crystal; symmetry; case; functional; net spin moment of the cell [μB]; largest spin moment on one atom [μB]
strontium titanium ruthenium oxide (Sr₂TiRuO₆); I4/m, tetragonal; F substituting for O (6-fold site), 16.7% F; PBEsol; 0.834; 0.614